Simulation summary

monolayer MoS2 with 2.9 S per nm² replaced by Cl, 1.40 nm² cell; r²SCAN+rVV10; mean Bader charge per added chlorine atom bonded to 3 Mo -0.55 e; average Cl-Mo distance for added Cl with 3 bonded Mo neighbors 2.580 angstrom
a-In–Ga–Zn–O with cation ratio In:Ga:Zn = 3:2:1, O atom (bonded to 2 In and 1 Ga; 3.15 Å from the defect) at interstitial H (charge -1; as H on metal; nearest metals Zn at 1.8 Å, In at 1.9 Å, Ga at 2.9 Å, Zn at 3.1 Å and In at 3.1 Å); DFT (r2SCAN) (remark: not checked against measurements; a learned potential made the glass; usually not the lowest form at this charge; without the cell's charged background, about 0.2 eV higher per unit of positive charge; with the core hole its sign may differ); initial-state chemical shift of the O 1s binding energy from its mean in the defect-free film 0.16 eV; initial-state chemical shift of the O 1s XPS binding energy from the same atom's defect-free value 0.03 eV
amorphous ternary oxide containing gallium and zinc in a mole ratio of 1 to 2, O atom (of a hydroxyl; neighbours Zn at 2.02 Å (which has 4 O), Zn at 2.05 Å (5 O); H at 0.971 Å; 0.97 Å from the defect) at an O vacancy holding two H (charge +2; as one H on metal and a hydroxyl; the missing O was bonded to 1 Ga and 3 Zn; nearest metals Ga at 1.9 Å, Zn at 1.9 Å, Zn at 2.1 Å, Zn at 2.8 Å and Zn at 3.3 Å); r²SCAN ΔSCF (remark: a learned potential made the glass; without the cell's charged background, about 0.2 eV higher per unit of positive charge); O 1s BE shift vs. mean O BE of the defect-free film 0.80 eV
one Zr dopant at a first-layer Mo lattice site of the Mo(110) slab; rev-vdW-DF2; z(Zr) − z(top atoms of clean surface) 0.34 angstrom; Zr displacement from the ideal lattice site 0.34 angstrom; minimum Zr–Mo interatomic distance 2.83 angstrom; q_Bader(Zr) 0.95 e; maximum host-atom displacement 0.09 angstrom
the gas-phase reaction BH2(OtBu) → BH(OtBu) + H; CCSD(T)//PBE0-D3(BJ) (remark: not checked against measurements); bond strength as the dissociation enthalpy at T = 298 K 431.4 kJ/mol
low-density amorphous InGaZnO4 (5.24 g/cm³), O atom (neighbours Zn at 1.85 Å (which has 3 O), Ga at 1.90 Å (5 O), Ga at 1.95 Å (4 O); 3.53 Å from the defect) at an O vacancy (charge 0; the missing O was bonded to 1 In, 1 Ga and 1 Zn; nearest metals Ga at 1.5 Å, In at 1.9 Å, Zn at 3.0 Å, Zn at 3.4 Å and Zn at 3.7 Å), 1 eV broadening, energy scale calibrated to ZnO's measured peak; LAK with a full core hole on r²SCAN geometries (remark: such values missed their lab check; a learned potential made the glass); O K-edge absorption threshold (taken at a cross-section of 0.25 Mb) 532.03 eV; intensity-weighted mean energy of the O K-edge absorption (528–548 eV) 538.66 eV; energy of the 1st of 4 peaks in the oxygen K-edge X-ray absorption spectrum 534.1 eV; energy of the 2nd of 4 maxima in the oxygen K-edge X-ray absorption spectrum 535.3 eV; position of the 3rd of 4 oxygen K-edge X-ray absorption peaks 538.1 eV; O K-edge XAS peak position (4th of 4 peaks) 544.4 eV
wurtzite ZnO, F at the O position next to a Zn vacancy, charge +1, spin 1, about Cs symmetry, nucleus: O with 4 Zn at 1.95 to 1.98 Å, 3.02 Å from the atom with the most spin, mean of 2 alike; r²SCAN on HSE06 geometries (remark: in a test radical the isotropic part was over 25% off the all-electron value); ¹⁷O hyperfine coupling (Axx + Ayy + Azz)/3 -2.43 MHz; A_dip(¹⁷O) (A∥ = A_iso + 2A_dip) -3.82 MHz
bixbyite In2O3 in Ia-3, C at the O position, charge +4, C relaxed off the site, like an interstitial beside a vacancy, no free-carrier scattering, 1e20 defects/cm³; r²SCAN + T-matrix and Boltzmann transport (remark: this method missed its lab check on dopants that give free carriers; the defect's scattering is probably a little low; the change in the bonds probably reaches beyond the atoms calculated; rough, as an atom is too loosely held to be harmonic); phonon heat conductivity at a temperature of 200 K 12.2 W/m-K; phonon heat conductivity at a temperature of 400 K 6.87 W/m-K; phonon heat conductivity at a temperature of 600 K 5.04 W/m-K
H_i in a-In-Zn-O (In:Zn = 1:5), charge +1, as a hydroxyl whose O is bonded to Zn at 2.01 Å, Zn at 2.08 Å, In at 2.25 Å, with the next O 1.79 Å from H; DFT (r2SCAN) (remark: a learned potential made the glass; this method's wavenumbers just missed their lab check); O-H stretching vibration wavenumber without anharmonic correction 3219 1/cm; O–H bond length 0.991 angstrom; net Bader charge of H 0.62 e
bare W(110), reaction HfCl4 → HfCl3* + Cl* at a full inhibitor layer of 1,3-diisopropylimidazol-2-ylidene (bound by IiPr → C9H15N2* + ½ H2; 1.3 per nm²), less one molecule per cell,, 1.48 nm² cell, gas at 10 Pa; transition-state theory on optB88-vdW//r²SCAN+rVV10 (remark: not checked against measurements; from a constrained structure, not a true saddle; the product can fall back, so it assumes a further step that takes 1 s; with estimated vibrations); base-10 logarithm of the per-site net rate in s⁻¹ at 150 °C, assuming no competing reactions -6.1; base-10 logarithm of the per-site net rate in s⁻¹ at 250 °C, assuming no competing reactions -4.9; base-10 logarithm of the per-site net rate in s⁻¹ at 350 °C, assuming no competing reactions -4.0
gaseous SnO(OH), name: hydroxooxotin; ωB97X-D3(BJ); Hirshfeld charge on Sn 0.53 e; Hirshfeld net atomic charge of the lone O substituent at the central Sn -0.29 e; Hirshfeld (stockholder) charge of coordinated OH -0.24 e; Hirshfeld spin on Sn 0.03; unpaired spin population on the terminal O of the central Sn from Hirshfeld analysis 0.93; Hirshfeld spin on the coordinated OH group 0.04
Mg-doped rutile TiO2 with 1 Mg replacing Ti and 1 O vacancy per 8 formula units, lowest arrangement found, (101) film clamped to the lattice of SnO2, space group P1, the ideal rutile cell's axes, single domain at 0 K and fixed strain; r²SCAN+rVV10 with PBEsol's Born charges and ε∞ (remark: this method missed its lab check; for one orientation of the dopants; the cell is polar, so this may be a frozen ferroelectric's response; r2SCAN+rVV10 missed a lab check of how strain shifts anatase's soft mode; undoped rutile TiO2 comes out much too soft); induced out-of-plane polarisation at a field of 1 MV/cm, in the softer sense 8.69 μC cm⁻²; capacitive energy density at 1 MV/cm (E ⊥ film plane, softer bias direction) 4.52 J/cm³
Si substituting Cu at the metastable Σ5 (310)[001] symmetrical tilt grain boundary of θ-CuAl2, substituting on the most compressed Cu site, one solute atom per 0.91 nm²; DFT (r2SCAN) (remark: not checked against measurements); E_seg relative to a substitutional site in bulk CuAl2 (negative if bound) 0.05 eV
bare TiN(100) surface, C atom (in C8H10O2Ru; bonded to O and Ru; C-O 1.19 Å, C-Ru 1.80 Å) of the adsorbed product of the step Ru(dmbd)(CO)3 → Ru(dmbd)(CO)2* + CO* (dmbd = 2,3-dimethylbutadiene), coverage 0.86 per nm²; r²SCAN ΔSCF on r²SCAN+rVV10 geometries (remark: its lab check passed, but had no case like this; the product may have lower forms); C 1s core-level binding energy relative to EF (calibrated against one experimental peak) 286.37 eV
isolated neutral Mn–Rb atom pair, lowest electronic state found, relative to the separate atoms; scalar-relativistic PBE0 (remark: not checked against measurements); E_int at R = 0.6 Å 867.2 eV; E_int at R = 0.7 Å 514.1 eV; E_int at R = 0.8 Å 307.6 eV; E_int at R = 0.9 Å 186.4 eV; E_int at R = 1 Å 118.6 eV; E_int at R = 1.1 Å 76.37 eV
gas-phase dissociation ZrCp(OH)3 → Zr(OH)3 + Cp; PBE0-D3(BJ)//ωB97X-D3(BJ) (remark: not checked against measurements); dissociation energy at 0 K 3.86 eV
adsorbed SF6 on the Si0.5Ge0.5(100)-2×1 surface with singly Cl-terminated dimers (one Cl per dimer atom), coverage 0.82 per nm², intact; r²SCAN+rVV10 (remark: one random arrangement of the alloy); sum of the net atomic Bader charges over the adsorbate -0.02 e; E_vac(after adsorption) − E_vac(before adsorption) -0.01 eV
atomic Cl adsorbed on GaN(0001), with H on three in four of the top Ga atoms, coverage 0.95 per nm²; r²SCAN+rVV10 (remark: not checked against measurements; a self-trapped state could be lower; the gap nearly closes, so it's sensitive to the cell and method; the slab has an unscreened polarization field; at best metastable, as a reacted form is lower in r2SCAN+rVV10); adsorption energy (negative if bound) -1.93 eV; adsorption energy relative to ½ Cl2 -0.62 eV
D024 HfPd3 in P63/mmc, r2SCAN structure; hybrid DFT (HSE06); resistivity–mean free path product for transport along a, constant-λ approximation 45.1 ×10⁻¹⁶ Ω m²; ρ₀λ product along c (constant mean free path approximation) 27.0 ×10⁻¹⁶ Ω m²; ratio λ/⟨σ⟩ of mean free path to direction-averaged conductivity (constant λ) 36.9 ×10⁻¹⁶ Ω m²
Ga-doped polar orthorhombic Hf0.5Zr0.5O2 (Pca2₁) with Ga on 6.25% of cation sites and charge-compensating vacancies on 1.56% of O sites, (001) film at -1% biaxial strain, one quasi-random Hf15Zr15Ga2O63 cell, single domain, axis 1 the long one and 3 along the polarization as counted from fluorite; DFT (r2SCAN) (remark: not checked against measurements); elastic tensor component C44 76 GPa; elastic tensor component C55 71 GPa; elastic tensor component C66 113 GPa
monoclinic HfO2 in P21/c, interstitial F; hybrid DFT (HSE06) (remark: a lower state may be missing; the guest may have taken a host atom's site; the host's gap may be too narrow; this method missed its lab check); (+/−) level relative to the valence band maximum 1.80 eV; (+/−) level's depth below the conduction band minimum 3.88 eV
diamond cubic Si in Fd-3m, Fe at a substitutional site, in its lowest form at each charge; DFT (r2SCAN) (remark: the spin is unsure); lowest principal elastic dipole moment at charge 0 (positive sign: defect expands the lattice) -4.0 eV; P2 (q = 0), elastic dipole tensor eigenvalue with P1 ≤ P2 ≤ P3 (positive for expansion) 2.6 eV; largest principal value of the elastic dipole tensor in charge state 0 (positive for lattice expansion) 2.6 eV
aluminum-doped Hf0.5Zr0.5O2, antipolar orthorhombic phase (Pbca), 6.25% of cation sites doped, 1.56% of oxygen sites vacant as compensation, clamped to the polar phase's (111) plane at -3% biaxial strain, in its own lowest orientation, one quasi-random Hf15Zr15Al2O63 cell; r²SCAN+rVV10; mean qB(Al) 2.59 e; mean qB(Hf) 2.72 e; mean qB(Zr) 2.68 e; mean qB(O) -1.37 e
Li3Pd in Fm-3m; r²SCAN + Boltzmann transport with electron-phonon scattering (remark: this method missed its lab check); phonon-limited electrical resistivity at 295 K 10.6 uOhm cm; phonon-limited electron mean free path at 295 K, calculated as ρλ divided by the phonon-limited resistivity 12.3 nm
isolated neutral Nb–In atom pair, lowest electronic state found, relative to the separate atoms; scalar-relativistic LDA (remark: not checked against measurements); E_int at R = 0.35 Å 8025.6 eV; E_int at R = 0.4 Å 5513.5 eV; E_int at R = 0.45 Å 3918.7 eV; E_int at R = 0.5 Å 2887.6 eV; E_int at R = 0.6 Å 1662.4 eV; E_int at R = 0.7 Å 979.6 eV
CoSi in P213, interstitial F, under 1 bar each of HF and H2, if no compound forms; PBEsol on rescaled r²SCAN geometries (remark: not checked against measurements); common logarithm of the equilibrium F-to-host atom ratio in solid solution at 100 °C -80.4; common logarithm of the equilibrium F-to-host atom ratio in solid solution at 400 °C -46.7; common logarithm of the equilibrium F-to-host atom ratio in solid solution at 800 °C -30.9
bare C54-TiSi2(001), reaction [C4H12NSi]* + Hf(NMe2)4 → NMe2* + [C4H12NSi]Hf(NMe2)3* (Hf(NMe2)4 = tetrakis(dimethylamido)hafnium) at a full inhibitor layer of bis(dimethylamino)dimethylsilane (bound by SiMe2(NMe2)2 → SiC4H12N* + C2H6N*; 1.3 per nm²), 1.57 nm² cell, gas at 10 Pa; transition-state theory on r²SCAN+rVV10 (remark: not checked against measurements; from a constrained structure, not a true saddle; other bonds change too; the slab has a lower form; with estimated vibrations); log10 of the attempt frequency for reaction from the adsorbed state in s⁻¹ at 250 °C 8.1; common logarithm of the forward reaction rate coefficient (per second, from the adsorbed state) at 250 °C -25.9
Ir-site W at the [1-10] symmetric tilt Σ3 (112) grain boundary in CsCl-type IrAl, one solute atom per 0.88 nm²; RPBE (remark: not checked against measurements); minimum segregation energy over all sites, relative to a substitutional site in bulk IrAl (negative if bound) -0.24 eV
gaseous BH(OH), name: hydrido(hydroxo)boron; binary-encounter-Bethe (BEB) theory on Hartree-Fock orbitals with an ωB97M-V threshold (remark: not checked against measurements); maximum total ionisation cross section by electron impact 4.08 Å²; position of the maximum in the electron ionisation cross-section 78 eV
isolated neutral Cu–Ir atom pair, lowest electronic state found, positive if the Ir end is positive; scalar-relativistic r²SCAN; net electric dipole at a pair distance of 0.35 Å -0.03 D; net electric dipole at a pair distance of 0.4 Å 1.41 D; net electric dipole at a pair distance of 0.45 Å 2.45 D; net electric dipole at a pair distance of 0.5 Å 3.34 D; net electric dipole at a pair distance of 0.6 Å 3.23 D; net electric dipole at a pair distance of 0.7 Å 3.15 D
AlN(10-10), with one OH on each top Al and one H on each top N, after replacing 1.1 OH per nm² by Cl, 0.93 nm² cell; RPBE//r²SCAN+rVV10 (remark: the starting surface has a lower form); modification-induced vacuum level shift, measured against the potential deep inside the slab 0.33 eV
alpha-Al2O3 in R-3c, Cl at the O position next to a native O interstitial, charge +1; DFT (r2SCAN) (remark: such values missed their lab check); O 1s initial-state CLS (binding-energy scale, perfect-crystal reference) of one atom at a distance of 1.4 Å from the defect centre 1.82 eV; O 1s initial-state CLS (binding-energy scale, perfect-crystal reference) of one atom at a distance of 1.7 Å from the defect centre 2.49 eV; O 1s initial-state CLS (binding-energy scale, perfect-crystal reference) of one atom at a distance of 2.2 Å from the defect centre 0.46 eV; O 1s initial-state CLS (binding-energy scale, perfect-crystal reference) of one atom at a distance of 2.3 Å from the defect centre 0.45 eV; O 1s initial-state CLS (binding-energy scale, perfect-crystal reference) of one atom at a distance of 2.5 Å from the defect centre 0.36 eV; O 1s initial-state CLS (binding-energy scale, perfect-crystal reference) of one atom at a distance of 2.8 Å from the defect centre 0.86 eV